Simulation summary

Task: estimate the rev-vdW-DF2 result for the reaction Ru(cod)(CO)3(g) + 2 CH3CH(CH3)OH(g) → Ru(s) + 2 CH3C(CH2)OH(g) + 4 C2H4(g) + 3 CO(g) (cod: 1,5-cyclooctadiene) (remark: this method missed its lab check, putting depositions too far uphill).
Answer: electronic reaction energy 6.22 eV, reaction free energy with each gas at 1 bar (200 °C) 0.95 eV, reaction free energy with each gas at 1 bar (300 °C) -0.03 eV and reaction free energy with each gas at 1 bar (400 °C) -1.01 eV

Q: What does optB88-vdW//rev-vdW-DF2 give for the reaction MoCp(CO)2(NO)(g) + 3/4 chd(g) → Mo(s) + 3/4 C6H6(g) + CpH(g) + 3/2 CO2(g) + 1/2 HCN(g) + 1/4 N2(g) (chd: 1,3-cyclohexadiene) (remark: this method missed its lab check, putting depositions too far uphill)?
A: The electronic reaction energy is -0.87 eV, the reaction free energy with each gas at 1 bar (200 °C) is -2.36 eV, the reaction free energy with each gas at 1 bar (300 °C) is -2.65 eV and the reaction free energy with each gas at 1 bar (400 °C) is -2.93 eV.

Task: estimate the optB88-vdW//rev-vdW-DF2 result for the reaction 1/2 [RhCl(CO)2]2(g) + 1/4 N2H4(g) → Rh(s) + 2 CO(g) + 1/4 N2(g) + HCl(g) (remark: this method missed its lab check, putting depositions too far uphill).
Answer: electronic reaction energy 1.54 eV, reaction free energy with each gas at 1 bar (200 °C) -0.34 eV, reaction free energy with each gas at 1 bar (300 °C) -0.68 eV and reaction free energy with each gas at 1 bar (400 °C) -1.02 eV